Ag2 Bi4 Mg2 Sr3 in #164, -2.4% biaxial strain in the (0001) plane by vdW-DF2 → E(ε) − E(0) 10.01 meV atom⁻¹, average in-plane stress (σ_xx + σ_yy)/2 (tensile > 0) -2.062 GPa